Calculated properties

compound  case  functional  remark  result
m-O2Zr  interstitial carbon, charge +4, C1 symmetry, local vibrational mode: the 3rd highest of 4, mostly of atoms other than the defect's C  r²SCAN  the structure may be metastable in r2SCAN  share of the mode's kinetic energy (on an O 1.29 Å from the defect's C) 0.36; share of the mode's kinetic energy (on an O 1.28 Å from the defect's C, the higher in share of 2 such) 0.32; share of the mode's kinetic energy (on an O 1.28 Å from the defect's C, the lower in share of 2 such) 0.31
otherwise H-covered Si(001)-(2×1) with SB steps (rebonded)  reaction SiH3CH3(g) → SiH2CH3* + H* (dissociative adsorption; SiH2CH3 goes to the Ge atom and H to the Si atom) at two neighbouring rebonded atoms at a step's foot (bare Si and bare Ge), surface supercell of 4.73 nm²  r²SCAN+rVV10  not checked against measurements  adsorption energy before reaction (negative if bound) -0.53 eV; reaction energy (from the separated reactants to the product) -2.35 eV
clean ruthenium (0001) surface  reaction [C2H3O2]* + Ru(cymene)(chd) → [C2H3O2]Ru(cymene)* + chd (Ru(cymene)(chd) = (1,3-cyclohexadiene)(p-cymene)ruthenium) at a full inhibitor layer of acetic acid (bound by AcOH → C2H3O2* + ½ H2; 7.6 per nm²), less one molecule per cell,, supercell area of 1.57 nm²  optB88-vdW//r²SCAN+rVV10  not checked against measurements; a spectator ligand has slipped on or left its metal; an unconfirmed saddle  transition-state energy (relative to the separated reactants) 1.96 eV; activation barrier (from the adsorbed state) 2.69 eV
zinc-blende CSi  indium substituting for carbon, charge state +2, 3 unpaired electrons, free-carrier scattering neglected  r²SCAN + T-matrix and Boltzmann transport  this method missed its lab check on dopants that give free carriers; the defect's scattering is probably a little low; leaves out scattering by the defect's spin or reorientation; may not be converged in the phonon mesh  lattice thermal conductivity at 300 K (1e17 defects/cm³) 502 W/(m K); lattice thermal conductivity at 300 K (1e18 defects/cm³) 483 W/(m K); lattice thermal conductivity at 300 K (1e19 defects/cm³) 390 W/(m K); lattice thermal conductivity at 300 K (1e20 defects/cm³) 181 W/(m K)